Relaxed structures from a DFT study of Ga on As's site at the Ga core of the perfect 60° dislocation in GaAs (F-43m)

They can include metastable forms and reference structures, such as a clean host or a free molecule. Learned potentials proposed many of the starting structures, and made any amorphous part.

The defect in the dipole's cell (As287Ga289, charge -1, net moment 1 μB), relaxed in r2SCAN:
576
Lattice="18.9511 -19.7375 -0.8986 22.6495 19.7375 0.508 0 0 16.0337" pbc="T T T"
As 23.019 -3.708 0.008
Ga 18.34 -2.878 -0.005
Ga 25.326 -2.872 0.006
Ga 23.183 -6.172 0.138
As 16.103 -3.749 0.086
As 20.639 -16.86 0.215
Ga 23.019 -16.027 0.21
As 23.187 -13.559 0.238
As 25.606 -10.278 0.229
Ga 20.927 -9.451 0.224
As 20.876 -6.99 0.162
As 27.96 -6.926 0.2
Ga 16.27 -6.189 0.225
As 30.346 -3.446 0.168
Ga 16.121 -16.034 0.278
As 16.276 -13.577 0.334
Ga 25.551 -12.768 0.251
Ga 18.578 -12.739 0.271
As 18.624 -10.282 0.27
Ga 27.953 -9.443 0.266
Ga 30.305 -5.997 0.26
Ga 14.071 -9.47 0.392
As 14.013 -7.048 0.394
Ga 11.642 -3.014 0.42
As 11.136 -0.638 0.385
As 11.786 -10.272 0.52
Ga 32.904 -2.76 0.468
Ga 9.472 -6.364 0.625
As 7.159 -7.044 0.728
As 9.468 -3.982 0.748
As 40.416 -0.434 0.67
Ga 35.946 0.435 0.712
As 33.541 -0.338 0.795
As 36.463 2.872 0.848
Ga 5.162 -2.853 0.879
Ga 32.139 4.007 1.033
Ga 34.446 7.061 0.973
As 5.701 -0.437 1.076
Ga 8.128 0.332 1.069
Ga 1.186 0.442 1.053
As 8.82 2.743 1.139
As 32.129 6.391 1.074
As 29.907 3.142 1.158
As 11.315 5.997 1.248
Ga 27.569 7.076 1.235
Ga 29.814 10.286 1.165
Ga 11.358 3.448 1.263
As 25.322 6.182 1.346
Ga 13.653 6.919 1.324
As 13.659 9.436 1.272
As 27.523 9.498 1.258
Ga 25.326 13.594 1.342
Ga 25.465 3.733 1.396
As 18.41 6.147 1.404
Ga 20.715 6.98 1.399
As 20.67 9.442 1.375
Ga 16.007 10.257 1.355
Ga 22.973 10.281 1.35
As 16.068 12.736 1.363
As 23.024 12.738 1.382
Ga 18.42 13.558 1.401
As 25.495 16.045 1.422
As 14.448 -0.542 1.542
As 16.258 2.833 1.458
As 23.225 2.858 1.494
Ga 18.562 3.683 1.485
As 18.61 16.025 1.455
Ga 20.983 16.864 1.471
As 21.384 -0.44 1.738
As 28.299 -0.359 1.744
Ga 16.68 0.385 1.662
Ga 23.647 0.418 1.71
As 19.523 -3.715 2.022
Ga 21.8 -2.882 1.981
Ga 30.3 0.909 1.989
As 26.612 -3.657 2.053
Ga 14.933 -2.926 2.072
Ga 28.963 -2.774 2.098
Ga 19.533 -16.023 2.229
Ga 22.038 -12.734 2.244
As 22.093 -10.268 2.23
Ga 24.424 -9.453 2.223
As 17.422 -7.01 2.229
As 24.392 -6.977 2.158
Ga 19.701 -6.169 2.158
Ga 26.721 -6.137 2.179
As 17.2 -16.881 2.269
As 19.709 -13.563 2.268
As 29.119 -10.322 2.29
Ga 17.483 -9.457 2.279
As 31.479 -6.893 2.3
Ga 15.181 -12.726 2.352
As 15.199 -10.29 2.38
Ga 12.87 -6.257 2.416
As 12.749 -3.844 2.403
Ga 10.638 -9.51 2.547
Ga 33.859 -6.129 2.454
As 34.016 -3.645 2.504
As 10.612 -7.112 2.604
Ga 36.451 -2.867 2.574
As 36.982 -0.435 2.713
Ga 39.356 0.42 2.692
Ga 6.069 -6.2 2.756
Ga 8.456 -3.09 2.795
Ga 32.575 0.734 2.789
As 6.152 -3.769 2.858
Ga 35.466 3.792 2.871
As 33.175 3.093 2.989
As 35.539 6.217 2.952
As 9.044 -0.724 3.097
As 2.264 -0.413 3.051
Ga 4.641 0.438 3.079
As 5.201 2.864 3.11
Ga 7.65 3.619 3.138
Ga 30.991 7.135 3.1
Ga 28.764 3.918 3.172
As 7.759 6.111 3.161
As 28.714 6.326 3.232
Ga 10.139 6.888 3.231
As 30.961 9.535 3.153
As 12.67 2.704 3.306
As 24.113 9.455 3.346
Ga 12.49 10.316 3.254
Ga 26.391 10.314 3.275
As 26.421 12.749 3.329
Ga 13.147 0.235 3.425
As 26.606 2.913 3.415
Ga 14.993 3.633 3.42
As 14.882 6.117 3.352
As 21.887 6.157 3.407
Ga 17.213 6.957 3.398
Ga 24.167 7.004 3.354
As 17.185 9.43 3.365
Ga 19.511 10.261 3.381
As 19.571 12.727 3.401
Ga 21.898 13.564 3.398
Ga 24.424 16.891 3.444
As 19.774 2.854 3.513
Ga 22.049 3.7 3.483
As 22.091 16.023 3.464
As 17.907 -0.446 3.712
Ga 20.17 0.408 3.7
Ga 27.066 0.495 3.697
As 24.84 -0.432 3.764
As 23.022 -3.708 4.014
Ga 18.338 -2.88 4.003
Ga 25.33 -2.871 4.013
Ga 23.184 -6.172 4.146
As 16.102 -3.751 4.093
As 20.643 -16.859 4.225
Ga 23.021 -16.026 4.219
As 23.188 -13.559 4.247
As 25.607 -10.276 4.237
Ga 20.927 -9.452 4.231
As 20.876 -6.991 4.17
As 27.961 -6.923 4.209
Ga 16.268 -6.192 4.232
As 30.341 -3.44 4.185
Ga 16.12 -16.036 4.287
As 16.274 -13.58 4.342
Ga 25.553 -12.767 4.26
Ga 18.577 -12.741 4.279
As 18.623 -10.284 4.278
Ga 27.955 -9.441 4.275
Ga 30.305 -5.995 4.273
Ga 14.068 -9.475 4.399
As 14.011 -7.052 4.402
Ga 11.642 -3.011 4.429
As 11.136 -0.637 4.394
As 11.784 -10.282 4.525
Ga 32.881 -2.744 4.501
Ga 9.471 -6.361 4.635
As 7.157 -7.035 4.738
As 40.428 -0.438 4.686
As 33.496 -0.318 4.74
Ga 35.909 0.445 4.718
As 9.468 -3.979 4.757
Ga 5.161 -2.854 4.89
As 36.458 2.871 4.858
Ga 32.141 3.977 5.023
Ga 34.444 7.048 4.977
As 5.7 -0.437 5.088
Ga 8.127 0.332 5.079
Ga 1.194 0.442 5.065
As 8.82 2.743 5.148
As 32.13 6.368 5.073
As 29.901 3.128 5.158
Ga 27.554 7.096 5.244
Ga 29.808 10.297 5.176
Ga 11.358 3.449 5.272
As 11.316 5.999 5.256
Ga 13.654 6.919 5.332
As 13.659 9.439 5.28
As 27.516 9.513 5.266
Ga 25.45 3.739 5.413
As 18.414 6.144 5.415
As 25.315 6.187 5.357
Ga 20.718 6.98 5.41
As 20.672 9.442 5.386
Ga 16.006 10.264 5.356
Ga 22.976 10.28 5.361
As 23.025 12.738 5.394
As 16.066 12.75 5.363
Ga 18.424 13.554 5.41
Ga 25.327 13.591 5.353
As 25.494 16.044 5.435
As 16.26 2.832 5.467
As 23.215 2.858 5.504
Ga 18.566 3.68 5.496
As 18.619 16.018 5.474
Ga 20.991 16.862 5.481
As 14.45 -0.542 5.551
As 21.371 -0.443 5.747
Ga 16.683 0.385 5.671
Ga 23.628 0.418 5.724
As 28.282 -0.36 5.759
As 19.522 -3.716 6.029
Ga 21.798 -2.883 5.987
As 26.609 -3.658 6.063
Ga 14.934 -2.927 6.08
Ga 28.958 -2.776 6.121
Ga 30.269 0.915 6.067
Ga 19.53 -16.024 6.237
As 22.092 -10.269 6.238
Ga 24.423 -9.455 6.231
As 17.421 -7.012 6.236
As 24.39 -6.979 6.166
Ga 19.699 -6.171 6.166
Ga 26.719 -6.139 6.189
As 17.196 -16.883 6.278
As 19.707 -13.564 6.276
Ga 22.036 -12.735 6.251
As 29.119 -10.322 6.299
Ga 17.482 -9.459 6.287
As 31.477 -6.894 6.311
Ga 15.177 -12.728 6.361
As 15.198 -10.292 6.388
Ga 12.87 -6.258 6.424
As 12.749 -3.845 6.411
Ga 33.857 -6.128 6.461
As 34.013 -3.645 6.514
Ga 10.638 -9.512 6.552
As 10.612 -7.114 6.61
Ga 36.446 -2.864 6.585
As 36.964 -0.432 6.713
Ga 39.342 0.418 6.696
Ga 6.069 -6.2 6.769
Ga 8.456 -3.09 6.804
Ga 32.575 0.727 6.779
As 6.153 -3.77 6.868
Ga 35.458 3.788 6.885
As 33.166 3.089 6.994
As 35.537 6.214 6.96
As 9.045 -0.724 7.105
As 2.257 -0.413 7.069
Ga 4.637 0.437 7.092
As 5.199 2.864 7.12
Ga 7.649 3.619 7.147
Ga 30.991 7.134 7.095
Ga 28.751 3.937 7.164
As 7.758 6.11 7.17
As 28.709 6.339 7.228
Ga 10.139 6.887 7.24
As 30.961 9.534 7.155
As 12.671 2.704 7.314
Ga 12.489 10.315 7.263
Ga 26.392 10.311 7.293
As 26.422 12.746 7.342
Ga 13.148 0.234 7.433
As 26.602 2.911 7.42
Ga 14.994 3.633 7.427
As 14.883 6.117 7.359
As 21.889 6.157 7.42
Ga 17.212 6.96 7.403
Ga 24.168 7.004 7.369
As 17.183 9.435 7.369
As 24.114 9.455 7.358
Ga 19.51 10.264 7.391
As 19.568 12.731 7.415
Ga 21.896 13.566 7.409
As 19.776 2.854 7.527
Ga 22.051 3.7 7.499
As 22.085 16.025 7.481
Ga 24.42 16.891 7.457
As 17.908 -0.445 7.724
Ga 20.171 0.408 7.716
Ga 27.049 0.488 7.713
As 24.825 -0.436 7.771
As 23.016 -3.711 8.021
Ga 18.34 -2.879 8.012
Ga 25.322 -2.874 8.022
As 16.103 -3.751 8.102
As 20.634 -16.861 8.236
Ga 23.016 -16.028 8.228
As 25.605 -10.279 8.246
Ga 20.925 -9.454 8.239
As 20.873 -6.993 8.178
As 27.958 -6.927 8.218
Ga 16.269 -6.191 8.241
Ga 23.18 -6.174 8.153
As 30.341 -3.445 8.194
Ga 16.112 -16.038 8.295
As 23.185 -13.56 8.255
Ga 25.55 -12.769 8.268
Ga 18.574 -12.741 8.287
As 18.621 -10.285 8.286
Ga 27.952 -9.445 8.284
Ga 30.302 -5.997 8.285
As 16.272 -13.581 8.35
Ga 14.069 -9.474 8.407
As 14.012 -7.051 8.41
Ga 11.643 -3.013 8.437
As 11.138 -0.638 8.402
As 11.785 -10.279 8.532
Ga 32.894 -2.75 8.525
Ga 9.472 -6.364 8.642
As 7.159 -7.043 8.747
As 40.392 -0.431 8.706
As 33.496 -0.324 8.716
Ga 35.901 0.432 8.738
As 9.468 -3.982 8.765
Ga 5.162 -2.854 8.898
As 36.456 2.865 8.867
Ga 32.131 3.995 9.023
Ga 34.442 7.052 8.984
As 5.702 -0.438 9.096
Ga 8.129 0.332 9.087
Ga 1.171 0.442 9.079
As 29.884 3.157 9.142
As 32.125 6.383 9.074
As 8.82 2.743 9.156
Ga 29.814 10.287 9.186
Ga 11.358 3.448 9.28
As 11.316 5.997 9.264
Ga 13.654 6.918 9.339
Ga 27.568 7.077 9.265
As 13.658 9.436 9.287
As 27.523 9.499 9.28
Ga 25.465 3.736 9.428
As 18.411 6.147 9.422
As 25.321 6.184 9.37
Ga 20.716 6.98 9.419
As 20.67 9.442 9.395
Ga 16.004 10.264 9.362
Ga 22.974 10.28 9.37
As 16.061 12.748 9.37
As 23.024 12.738 9.402
Ga 18.415 13.565 9.421
Ga 25.326 13.592 9.363
As 25.496 16.043 9.443
As 16.259 2.833 9.476
As 23.226 2.858 9.518
Ga 18.563 3.682 9.505
As 18.596 16.032 9.499
Ga 20.971 16.867 9.495
As 14.449 -0.542 9.559
As 28.287 -0.369 9.749
Ga 16.681 0.385 9.68
Ga 23.641 0.418 9.744
As 21.38 -0.441 9.763
Ga 30.304 0.902 9.907
As 19.524 -3.715 10.038
Ga 21.801 -2.883 9.998
As 26.597 -3.666 10.067
Ga 14.934 -2.927 10.088
Ga 28.943 -2.794 10.122
Ga 19.519 -16.026 10.247
As 22.088 -10.272 10.246
Ga 24.419 -9.459 10.239
As 17.422 -7.01 10.245
As 24.384 -6.984 10.173
Ga 19.7 -6.17 10.174
Ga 26.712 -6.147 10.197
As 17.182 -16.886 10.29
As 19.703 -13.566 10.284
Ga 22.032 -12.738 10.26
As 29.116 -10.328 10.307
Ga 17.483 -9.456 10.295
As 31.473 -6.905 10.318
Ga 15.177 -12.725 10.368
As 15.199 -10.289 10.395
Ga 12.87 -6.259 10.432
As 12.75 -3.846 10.419
Ga 33.851 -6.122 10.465
Ga 10.64 -9.514 10.56
As 10.613 -7.115 10.619
As 33.971 -3.653 10.56
Ga 36.394 -2.847 10.608
Ga 39.285 0.418 10.72
Ga 6.071 -6.203 10.775
Ga 8.457 -3.092 10.812
As 36.88 -0.407 10.783
Ga 32.544 0.691 10.763
As 6.154 -3.772 10.876
Ga 35.445 3.791 10.888
As 33.162 3.072 10.965
As 35.538 6.217 10.964
As 9.046 -0.725 11.114
As 2.257 -0.414 11.07
Ga 4.637 0.437 11.097
As 5.198 2.863 11.127
Ga 31.001 7.123 11.112
Ga 7.648 3.617 11.155
Ga 28.788 3.897 11.197
As 7.756 6.108 11.178
Ga 10.137 6.885 11.247
As 30.965 9.525 11.168
As 12.67 2.704 11.323
As 28.726 6.309 11.251
Ga 12.487 10.312 11.269
Ga 26.394 10.309 11.299
As 26.423 12.745 11.349
Ga 13.147 0.235 11.441
As 26.622 2.904 11.436
Ga 14.992 3.634 11.436
As 14.881 6.118 11.368
As 21.889 6.157 11.427
Ga 17.21 6.962 11.412
Ga 24.169 7.004 11.377
As 17.18 9.438 11.377
As 24.114 9.454 11.366
Ga 19.507 10.265 11.398
As 19.566 12.73 11.419
Ga 21.893 13.566 11.415
As 19.776 2.855 11.534
Ga 22.052 3.7 11.506
As 22.085 16.024 11.484
Ga 24.419 16.89 11.462
As 17.907 -0.445 11.732
Ga 20.17 0.409 11.724
Ga 27.101 0.484 11.725
As 24.862 -0.431 11.789
As 23.021 -3.708 12.032
Ga 18.34 -2.879 12.021
Ga 25.329 -2.873 12.033
As 16.103 -3.75 12.111
As 20.634 -16.862 12.24
Ga 23.014 -16.03 12.235
Ga 20.927 -9.451 12.248
As 20.875 -6.99 12.187
As 27.939 -6.953 12.225
Ga 16.269 -6.19 12.249
Ga 23.183 -6.172 12.163
As 30.291 -3.514 12.189
Ga 16.109 -16.023 12.306
As 23.181 -13.564 12.263
Ga 25.545 -12.775 12.277
Ga 18.577 -12.736 12.296
As 18.624 -10.28 12.295
As 25.597 -10.289 12.254
Ga 27.941 -9.459 12.292
Ga 30.273 -6.029 12.286
As 16.274 -13.57 12.36
Ga 14.07 -9.473 12.415
As 14.013 -7.051 12.418
Ga 11.643 -3.013 12.445
As 11.137 -0.638 12.41
As 11.786 -10.28 12.541
Ga 32.763 -2.692 12.534
Ga 9.473 -6.364 12.651
As 40.403 -0.435 12.696
Ga 33.302 -0.341 12.749
As 7.16 -7.043 12.755
As 9.469 -3.982 12.774
Ga 35.716 0.513 12.803
Ga 5.162 -2.854 12.905
As 36.452 2.891 12.882
Ga 32.166 3.964 13.011
Ga 34.448 7.051 12.991
As 5.701 -0.438 13.102
Ga 8.128 0.331 13.095
Ga 1.176 0.441 13.077
As 32.139 6.358 13.088
As 8.819 2.742 13.164
As 29.941 3.091 13.176
Ga 29.814 10.287 13.193
Ga 11.357 3.449 13.288
As 11.315 5.998 13.273
Ga 13.652 6.921 13.349
Ga 27.57 7.077 13.267
As 13.657 9.438 13.297
As 27.523 9.499 13.286
Ga 25.466 3.734 13.43
As 18.41 6.148 13.43
As 25.323 6.182 13.375
Ga 20.716 6.981 13.426
As 20.669 9.443 13.402
Ga 16.002 10.27 13.372
Ga 22.973 10.281 13.377
As 23.023 12.738 13.409
As 16.057 12.753 13.379
Ga 18.413 13.561 13.425
Ga 25.326 13.591 13.369
As 25.495 16.043 13.45
As 16.258 2.833 13.484
As 23.227 2.857 13.524
Ga 18.563 3.683 13.512
As 18.602 16.025 13.487
Ga 20.973 16.864 13.496
As 14.449 -0.542 13.568
Ga 16.68 0.385 13.689
Ga 23.643 0.416 13.745
As 21.381 -0.44 13.767
As 28.386 -0.364 13.762
As 19.524 -3.714 14.047
Ga 21.802 -2.882 14.006
Ga 30.455 0.855 13.99
As 26.601 -3.664 14.083
Ga 14.934 -2.927 14.097
Ga 28.95 -2.796 14.119
Ga 24.42 -9.457 14.249
As 24.387 -6.982 14.184
Ga 19.702 -6.168 14.183
Ga 26.715 -6.145 14.205
As 17.191 -16.883 14.291
Ga 19.526 -16.024 14.254
As 19.705 -13.564 14.292
Ga 22.034 -12.736 14.269
As 22.09 -10.27 14.255
As 29.117 -10.327 14.316
Ga 17.486 -9.453 14.305
As 17.423 -7.007 14.254
As 31.477 -6.901 14.324
Ga 15.185 -12.716 14.38
As 15.202 -10.282 14.406
Ga 12.87 -6.259 14.441
As 12.75 -3.846 14.428
Ga 33.862 -6.134 14.494
As 34.001 -3.67 14.5
Ga 10.639 -9.515 14.569
As 10.613 -7.116 14.627
Ga 36.419 -2.858 14.595
As 36.945 -0.419 14.702
Ga 39.324 0.419 14.71
Ga 6.07 -6.202 14.783
Ga 8.456 -3.091 14.82
As 6.154 -3.771 14.884
Ga 32.75 0.763 14.868
Ga 35.469 3.82 14.904
As 33.173 3.14 15.034
As 35.544 6.239 14.983
As 9.045 -0.725 15.122
As 2.258 -0.413 15.074
Ga 4.637 0.437 15.103
As 5.198 2.863 15.134
Ga 30.999 7.119 15.112
Ga 7.648 3.618 15.163
Ga 28.793 3.893 15.181
As 7.756 6.108 15.186
As 28.724 6.306 15.25
As 30.965 9.522 15.173
As 12.67 2.704 15.331
Ga 10.137 6.885 15.257
Ga 12.487 10.315 15.281
Ga 26.394 10.309 15.305
Ga 13.147 0.235 15.45
As 26.626 2.902 15.433
Ga 14.992 3.634 15.444
As 14.881 6.119 15.376
As 21.889 6.157 15.434
Ga 17.21 6.963 15.42
Ga 24.168 7.003 15.382
As 17.18 9.437 15.386
As 24.114 9.454 15.372
Ga 19.507 10.264 15.406
As 19.566 12.73 15.425
As 26.422 12.745 15.356
Ga 21.894 13.566 15.422
As 19.776 2.855 15.54
Ga 22.051 3.7 15.51
As 22.086 16.025 15.488
Ga 24.42 16.891 15.468
As 17.908 -0.444 15.74
Ga 20.172 0.409 15.729
Ga 27.106 0.482 15.697
As 24.865 -0.431 15.782
